Measurements on PtS2 (P-3m1) find a density of 7.83 g/cm³. r2SCAN+D4 predicts that 1T-PtS2 has a density of 7.58 g cm⁻³ and a signed distance to the hull of all other phases (positive above) of -87 meV per atom.
r2SCAN+rVV10 gives Bi2HgTiO6 [R3] a magnetic moment of 0.00 μB/atom.
r2SCAN+rVV10 gives SnNOF5 [Cc] a ΔE_f of -1.91 eV per atom.
DFT (PBE) predicts that Al Σ11(113) with P and Sc has an interfacial energy of the grain boundary of -0.078 J/m², an interfacial work of separation of 1.43 J/m², a weakest-bound solute segregation energy of -0.425 eV and an e_GB of 1.17 Å.
r2SCAN meta-GGA predicts that YCoSi2 [Cmcm] has a ΔE_f of -0.75 eV per atom.
r2SCAN meta-GGA predicts that LiScO2 [I4_1/amd] has a ΔE_f of -3.25 eV per atom.
r2SCAN meta-GGA predicts that Ba2Ca2SnSbF [Cmcm] has a magnetic moment of 0.00 μB/atom.
r2SCAN meta-GGA gives TiFeOsSi [F-43m] a magnetic moment of 0.00 μB/atom.